First-principles data

formula	space group	theory	result	experiment
Sn3Ge2Si	Imm2	GFN1-xTB (tight binding)	Hill shear modulus 25.07 GPa; Hill-averaged Young's modulus 66.95 GPa; ν_H 0.335; calculated Vickers hardness (empirical relation) 3.785 GPa; v_L (polycrystal) 4.380 km s⁻¹; polycrystalline transverse sound velocity 2.180 km s⁻¹	-
SrRhSn	P4/nmm	MACE-MPA-0 (machine-learned potential)	Hill shear modulus 20.69 GPa; Hill-averaged Young's modulus 52.70 GPa; elastic stiffness coefficient c11 73.73 GPa; elastic stiffness coefficient c12 20.72 GPa; elastic stiffness coefficient c13 26.57 GPa; elastic stiffness coefficient c33 55.26 GPa	-
Ge6SiO8	F-43m	PBEsol	Hill shear modulus 22.97 GPa; Hill-averaged Young's modulus 58.06 GPa; elastic stiffness coefficient c11 61.01 GPa; elastic stiffness coefficient c12 30.94 GPa; elastic stiffness coefficient c44 30.51 GPa	-
calcium oxide (CaO)	P6_3/mmc	r2SCAN	Hill shear modulus 66.91 GPa; Hill-averaged Young's modulus 167.6 GPa; elastic stiffness coefficient c11 209.7 GPa; elastic stiffness coefficient c12 78.21 GPa; elastic stiffness coefficient c13 32.12 GPa	CaO (Fm-3m): Young's modulus 200 GPa (ceramic); CaO (rock salt, Fm-3m): shear modulus 81.12 GPa (298 K, Hill average of single-crystal constants, pulse ultrasonics)